bare W(110), surface W atom (bonded to 10 W, and to S of the adsorbate; level with the adsorbate-free surface's top heavy atom; one of 3 alike) beside reacted SF4 (split into S (on W) and 4 × F (on W)), coverage 0.88 per nm² | r2SCAN ΔSCF on r2SCAN+rVV10 geometries (remark: its lab check passed, but had no case like this; other products may be lower) | core-level W 4f7/2 binding energy (from the Fermi level, calibrated to one measured line) 31.29 eV | core-level W 4f7/2 binding-energy shift (relative to the substrate's own line) -0.10 eV | initial-state part of the W 4f7/2 shift (relative to the substrate's own line) 0.04 eV | final-state (screening) part of the W 4f7/2 shift (relative to the substrate's own line) -0.14 eV